crystal  symmetry  system  functional  remark  result
A-La2O3  -  Ge_La–O_i, charge 0, spin 1/2, about C1 symmetry, nucleus: La with 7 O at 2.36 to 2.72 Å, 2.63 Å from the atom with the most spin  DD-PBE0 on HSE06 geometries  this charge is never the stable one  site spin magnetisation (Voronoi-cell integration) -0.003 electrons
zircon-type HfSiO4  -  Al_Si–B_Si, charge -1, spin 1/2, about Cs symmetry, nucleus: Hf with 8 O at 2.07 to 2.31 Å, 2.31 Å from the atom with the most spin  DFT-HSE06  -  site spin magnetisation (Voronoi-cell integration) -0.007 electrons; spin-up minus spin-down p occupation in the atom's PAW sphere -0.001 electrons; Nd↑ − Nd↓ in the atom's PAW sphere -0.007 electrons
4H-SiC  -  antisite Si on the C sublattice adjacent to vanadium at the Si position, 4H polytype, charge 0, spin 1/2, on the quasi-cubic site of C and the quasi-cubic site of Si, about C1 symmetry, nucleus: V with 4 C at 1.90 to 2.40 Å and 2 Si at 2.28 to 2.61 Å, part of the defect and with the most spin  PBEsol on HSE06 geometries  -  site spin magnetisation (Voronoi-cell integration) 0.788 electrons
monoclinic HfO2  P21/c  Lu on Hf's site next to Sn on Hf's site, charge +1, spin 1, about C1 symmetry, nucleus: Hf with 7 O at 2.01 to 2.34 Å, 3.77 Å from the atom with the most spin  r2SCAN on HSE06 geometries  -  site spin magnetisation (Voronoi-cell integration) -0.015 electrons
α-quartz SiO2  P3221  Ga on Si's site next to interstitial Li, charge +1, spin 1/2, about C1 symmetry, nucleus: Si with 4 O at 1.59 to 1.70 Å, 1.7 Å from the atom with the most spin  r2SCAN on HSE06 geometries  HSE06, which gave the structure, may spread the hole too far  site spin magnetisation (Voronoi-cell integration) -0.016 electrons
ordered Hf0.5Zr0.5O2  Pc  F_O–N_O, polar orthorhombic phase, Hf and Zr in alternate (001) planes, charge -1, spin 1/2, on the O site with 1 Hf and 2 Zr at a mean 2.11 Å and the O site with 2 Hf and 2 Zr at a mean 2.19 Å, about C1 symmetry, nucleus: F with 2 Zr at 2.17 to 2.33 Å and 1 Hf at 2.25 Å, part of the defect, 2.17 Å from the atom with the most spin  r2SCAN on HSE06 geometries  -  site spin magnetisation (Voronoi-cell integration) 0.016 electrons
zinc-blende GaAs  F-43m  B_Ga–V_Ga, charge 0, spin 3/2, about Cs symmetry, nucleus: Ga with 4 As at 2.44 to 2.49 Å, 2.49 Å from the atom with the most spin, mean of 2 alike  DD-PBE0 on HSE06 geometries  the ground state is unsure  site spin magnetisation (Voronoi-cell integration) 0.017 electrons
monoclinic ZrO2  P21/c  N on O's site next to Sc on Zr's site, charge -1, spin 1/2, on the O site with 4 Zr at a mean 2.21 Å, about C1 symmetry, nucleus: Sc with 6 O at 2.03 to 2.26 Å and 1 N at 2.56 Å, part of the defect, 2.56 Å from the atom with the most spin  DFT-HSE06  this charge is never the stable one  site spin magnetisation (Voronoi-cell integration) 0.022 electrons; spin-up minus spin-down p occupation in the atom's PAW sphere 0.003 electrons; Nd↑ − Nd↓ in the atom's PAW sphere 0.014 electrons
cubic Y2O3  Ia-3  point defect Sn_Y, charge 0, spin 1/2, on the Y site with 6 O at a mean 2.28 Å, about S6 symmetry, nucleus: Y with 6 O at 2.25 to 2.33 Å, 3.51 Å from the atom with the most spin, mean of 6 alike  PBEsol on HSE06 geometries  this charge is never the stable one  site spin magnetisation (Voronoi-cell integration) 0.009 electrons
zinc-blende GaP  F-43m  point defect Li_Ga, charge -1, spin 1/2, about C3v symmetry, nucleus: P with 4 Ga at 2.36 to 2.38 Å, 3.75 Å from the atom with the most spin, mean of 3 alike  PBEsol on HSE06 geometries  -  site spin magnetisation (Voronoi-cell integration) 0.041 electrons
sapphire (Al2O3)  -  Zn_Al–Cu_i, charge +1, spin 1/2, about C1 symmetry, nucleus: Cu with 6 O at 1.95 to 2.09 Å, 1 Zn at 2.18 Å and 1 Al at 2.28 Å, part of the defect and with the most spin  DFT-HSE06  -  site spin magnetisation (Voronoi-cell integration) 0.704 electrons; s-projected spin magnetization within the atom's PAW sphere 0.003 electrons; spin-up minus spin-down p occupation in the atom's PAW sphere -0.004 electrons; Nd↑ − Nd↓ in the atom's PAW sphere 0.712 electrons
diamond cubic Si  Fd-3m  Se_Si–F_i, charge 0, spin 1/2, about Cs symmetry, nucleus: Si with 1 F at 1.62 Å and 3 Si at 2.32 to 2.33 Å, 4.44 Å from the atom with the most spin  DD-PBE0 on HSE06 geometries  probably depends on the cell's size; sensitive to the k-mesh  site spin magnetisation (Voronoi-cell integration) 0.019 electrons
zinc-blende InP  -  point defect Si_P, charge 0, spin 1/2, about Cs symmetry, nucleus: P with 4 In at 2.56 to 2.59 Å, 4.14 Å from the atom with the most spin, mean of 2 alike  r2SCAN on HSE06 geometries  sensitive to the k-mesh  site spin magnetisation (Voronoi-cell integration) 0.053 electrons
wurtzite GaN  P6_3mc  point defect Pt_Ga, charge +2, spin 1/2, about Cs symmetry, nucleus: Pt with 4 N at 1.96 to 1.98 Å, part of the defect and with the most spin  PBEsol on HSE06 geometries  -  site spin magnetisation (Voronoi-cell integration) 0.378 electrons
cubic diamond (C)  -  point defect Zn_C, charge +1, spin 3/2, about Td symmetry, nucleus: C with 4 C at 1.50 to 1.55 Å, 1.5 Å from the atom with the most spin, mean of 12 alike  r2SCAN on HSE06 geometries  -  site spin magnetisation (Voronoi-cell integration) 0.015 electrons
rutile TiO2  P4_2/mnm  point defect Rh_Ti, charge +1, spin 1, about Cs symmetry, nucleus: Rh with 6 O at 1.82 to 1.99 Å, part of the defect and with the most spin  r2SCAN on HSE06 geometries  -  site spin magnetisation (Voronoi-cell integration) 1.016 electrons
β-Si3N4  P6_3/m  C_Si–Ge_Si, charge +1, spin 1/2, about C1 symmetry, nucleus: Si with 4 N at 1.72 to 1.73 Å, 1.72 Å from the atom with the most spin  DFT-HSE06  -  site spin magnetisation (Voronoi-cell integration) 0.011 electrons; s-projected spin magnetization within the atom's PAW sphere -0.003 electrons; spin-up minus spin-down p occupation in the atom's PAW sphere -0.006 electrons; Nd↑ − Nd↓ in the atom's PAW sphere 0.010 electrons
tetragonal SrTiO3  I4/mcm  Ir on Ti's site, charge 0, spin 1/2, about C1 symmetry, nucleus: Sr with 12 O at 2.65 to 2.87 Å, 3.38 Å from the atom with the most spin  PBEsol on HSE06 geometries  some of the distortion may be the host's own  site spin magnetisation (Voronoi-cell integration) 0.001 electrons
wurtzite AlN  P63mc  Sc on Al's site next to Zr on Al's site, charge 0, spin 1/2, about C1 symmetry, nucleus: Sc with 4 N at 2.05 to 2.10 Å, part of the defect, 3.02 Å from the atom with the most spin  DFT-HSE06  -  site spin magnetisation (Voronoi-cell integration) 0.288 electrons; s-projected spin magnetization within the atom's PAW sphere 0.005 electrons; spin-up minus spin-down p occupation in the atom's PAW sphere 0.027 electrons; Nd↑ − Nd↓ in the atom's PAW sphere 0.187 electrons
zinc-blende Si0.5Ge0.5  F-43m  point defect Hg_Si, an ordered alloy, charge -1, spin 1/2, about Cs symmetry, nucleus: Si with 4 Ge at 2.38 to 2.41 Å, 6.2 Å from the atom with the most spin  PBEsol on HSE06 geometries  sensitive to the k-mesh  site spin magnetisation (Voronoi-cell integration) 0.020 electrons
rutile GeO2  P4_2/mnm  point defect Hg_Ge, charge -1, spin 1/2, about D2h symmetry, nucleus: Ge with 6 O at 1.86 to 1.91 Å, 5.77 Å from the atom with the most spin, mean of 2 alike  DD-PBE0 on HSE06 geometries  -  site spin magnetisation (Voronoi-cell integration) 0.000 electrons
α-Ge  -  point defect Cu_Ge, at the measured lattice, charge -2, spin 1/2, about Cs symmetry, nucleus: Ge with 4 Ge at 2.44 to 2.46 Å, 6.0 Å from the atom with the most spin  DD-PBE0 on HSE06 geometries  probably depends on the cell's size; sensitive to the k-mesh  site spin magnetisation (Voronoi-cell integration) 0.016 electrons
rutile SnO2  P42/mnm  Ga on Sn's site next to Nb on Sn's site, charge +1, spin 1/2, about Cs symmetry, nucleus: Sn with 6 O at 2.06 to 2.07 Å, 4.67 Å from the atom with the most spin  DFT-HSE06  -  site spin magnetisation (Voronoi-cell integration) 0.000 electrons